Simulation summary

TaZrSe$_{2}$Te$_{2}$ [P$\bar{3}$m1, trigonal]
functional: r²SCAN+D3(BJ)
DOS near E$_{F}$ (about ±0.4 eV): 0.390 states/eV per atom

CuNiPd [I4mm, tetragonal], neutral Cu on the Ni site (Cu$_\text{Ni}$), supercell of 27 atoms
functional: HSE12s
DOS near E$_{F}$ (about ±0.4 eV): 0.251 states/eV per atom
spin polarization near the Fermi level: -3.61 %
largest on-site spin moment: 1.030 Bohr magnetons

Ta2V3Rh [P63/mmc], Hf substituting for Ta, 1 in 12
functional: BEEF-vdW
DOS near E$_{F}$ (about ±0.4 eV): 0.995 states/eV per atom

L12 Al$_{3}$Ti, Na substituting for Ti (Na$_\text{Ti}$), on 1 of 8 sublattice sites
functional: hybrid DFT (HSE06)
DOS near E$_{F}$ (about ±0.4 eV): 0.377 states/eV per atom

La4Rh3 [I-43d], neutral Rh-on-La antisite, 28-atom cell
functional: DFT (r2SCAN)
DOS near E$_{F}$ (about ±0.4 eV): 0.595 states/eV per atom

Al$_{4}$InTi$_{3}$N$_{8}$ [P3m1, trigonal]
functional: DFT (r2SCAN)
DOS near E$_{F}$ (about ±0.4 eV): 0.249 states/eV per atom
spin polarization near the Fermi level: 49.10 %
largest on-site spin moment: 0.668 Bohr magnetons
formation energy referenced to the P3m1 phases of TiAlN$_{2}$ and InAlN$_{2}$: 29.29 meV per atom

La2Au3Ga5 [P-4m2], neutral Ga vacancy (site 2 of 4), 30-atom cell
functional: DFT (PBEsol)
DOS near E$_{F}$ (about ±0.4 eV): 0.492 states/eV per atom

W$_{2}$Nb$_{2}$S$_{7}$Te [P3m1, trigonal], Sb substituting for Nb (Sb$_\text{Nb}$) (3-fold site), dopant: Sb, 16.7%
functional: HSE06+D3(BJ)
DOS near E$_{F}$ (about ±0.4 eV): 0.248 states/eV per atom

Ta5V5Si6 [Amm2], neutral Ta vacancy (next to 5 Si, 6 Ta and 4 V), 32-atom cell
functional: DFT (r2SCAN)
DOS near E$_{F}$ (about ±0.4 eV): 0.605 states/eV per atom

V$_{4}$NbTi [F$\bar{4}$3m, cubic], neutral vanadium on the Nb site, supercell of 24 atoms
functional: BEEF-vdW
DOS near E$_{F}$ (about ±0.4 eV): 1.720 states/eV per atom

ZnRu$_{6}$Si$_{5}$ [C2/m, monoclinic], Pb substituting for Si (Pb$_\text{Si}$) (site 1 of 3), on 1 of 10 sublattice sites
functional: DFT (PBEsol)
DOS near E$_{F}$ (about ±0.4 eV): 0.363 states/eV per atom

rhombohedral Nb3Mo3AgAl [No. 146]
functional: vdW-DF2
DOS near E$_{F}$ (about ±0.4 eV): 1.065 states/eV per atom

GaMn$_{8}$Ti$_{3}$ [P3m1, trigonal], Mg substituting for Ti (Mg$_\text{Ti}$) (next to 12 Mn and 4 Ti), on 1 of 9 sublattice sites
functional: DFT (PBEsol)
DOS near E$_{F}$ (about ±0.4 eV): 1.095 states/eV per atom

RhIrY$_{2}$ [P4/mmm, tetragonal]
functional: r²SCAN+rVV10
DOS near E$_{F}$ (about ±0.4 eV): 0.391 states/eV per atom

La$_{5}$Ge$_{2}$Sb [Fmmm, orthorhombic], In substituting for Ge (In$_\text{Ge}$) (site 2 of 2), on 1 of 8 sublattice sites
functional: hybrid DFT (HSE06)
DOS near E$_{F}$ (about ±0.4 eV): 0.881 states/eV per atom

Sn$_{3}$Bi$_{2}$As$_{6}$ [Cm, monoclinic], vanadium substituting for Sn (site 3 of 3), on 1 of 9 sublattice sites
functional: DFT (PBEsol)
DOS near E$_{F}$ (about ±0.4 eV): 0.423 states/eV per atom
spin polarization near the Fermi level: 24.18 %
total spin moment m$_{s}$ of the cell: 2.568 Bohr magnetons
largest on-site spin moment: 2.192 Bohr magnetons

Au$_{3}$LaGe [P1, triclinic], Sb substituting for Ge (Sb$_\text{Ge}$), on 1 of 7 sublattice sites
functional: DFT (PBEsol)
DOS near E$_{F}$ (about ±0.4 eV): 0.452 states/eV per atom

Bi$_{3}$Te$_{4}$, I substituting for Te (I$_\text{Te}$) (6-fold site) in a sheet, dopant: I, 25%
functional: r²SCAN+D4
remark: doubtful
DOS near E$_{F}$ (about ±0.4 eV): 0.544 states/eV per atom

Nb$_{10}$Si$_{6}$C [P$\bar{3}$1m, trigonal], neutral Nb self-interstitial (Nb$_\text{i}$), supercell of 34 atoms
functional: DFT (PBEsol)
DOS near E$_{F}$ (about ±0.4 eV): 0.483 states/eV per atom

PtIr$_{6}$Fe [P4/mmm, tetragonal]
functional: r²SCAN+rVV10
DOS near E$_{F}$ (about ±0.4 eV): 1.025 states/eV per atom
spin polarization near the Fermi level: 14.97 %
largest on-site spin moment: 3.222 Bohr magnetons

AgZnCuY$_{3}$ [I4/mmm, tetragonal]
functional: r²SCAN+D3(BJ)
DOS near E$_{F}$ (about ±0.4 eV): 0.696 states/eV per atom

V$_{5}$TaC$_{6}$ [C2/m, monoclinic]
functional: DFT (r2SCAN)
DOS near E$_{F}$ (about ±0.4 eV): 0.530 states/eV per atom

CuNiMg$_{4}$ [P4/mcc, tetragonal], Li substituting for Mg (Li$_\text{Mg}$), dopant: Li, 6.25%
functional: DFT (PBEsol)
DOS near E$_{F}$ (about ±0.4 eV): 0.420 states/eV per atom

MoTiC [R3m, rhombohedral]
functional: hybrid DFT (HSE06)
DOS near E$_{F}$ (about ±0.4 eV): 0.486 states/eV per atom

CoMoVTi [P4mm, tetragonal], Au substituting for Co (Au$_\text{Co}$), on 1 of 8 sublattice sites
functional: HISS
DOS near E$_{F}$ (about ±0.4 eV): 0.385 states/eV per atom

Al$_{5}$W [P6$_{3}$22, hexagonal], Fe substituting for Al (Fe$_\text{Al}$) (site 2 of 3), on 1 of 40 sublattice sites
functional: N12
DOS near E$_{F}$ (about ±0.4 eV): 0.264 states/eV per atom
spin polarization near the Fermi level: -0.44 %
largest on-site spin moment: 1.991 Bohr magnetons

Sn$_{3}$In$_{5}$Au$_{4}$ [Fmm2, orthorhombic]
functional: DFT (r2SCAN)
DOS near E$_{F}$ (about ±0.4 eV): 0.326 states/eV per atom

ordered Mg$_{2.5}$Zn$_{0.5}$In [C2/m, monoclinic], neutral Zn on the In site (Zn$_\text{In}$), supercell of 32 atoms
functional: r²SCAN+rVV10
DOS near E$_{F}$ (about ±0.4 eV): 0.359 states/eV per atom

BiSc$_{2}$O [P4/nmm, tetragonal]
functional: hybrid DFT (HSE06)
DOS near E$_{F}$ (about ±0.4 eV): 0.363 states/eV per atom

YZr2Ga9 [P4/mmm], neutral Ga vacancy (site 3 of 4), 24-atom cell
functional: DFT (LDA)
DOS near E$_{F}$ (about ±0.4 eV): 0.344 states/eV per atom

Mg2FeCo3 [R-3m]
functional: DFT (r2SCAN)
DOS near E$_{F}$ (about ±0.4 eV): 0.638 states/eV per atom
spin polarization near the Fermi level: -50.33 %
largest on-site spin moment: 2.828 Bohr magnetons

Ta2Ti2Cu3 [P3m1]
functional: DFT (LDA)
DOS near E$_{F}$ (about ±0.4 eV): 1.004 states/eV per atom
formation energy referenced to the P6/mmm phases of Ta$_{4}$Cu$_{3}$ and Ti$_{4}$Cu$_{3}$: -5.270 meV per atom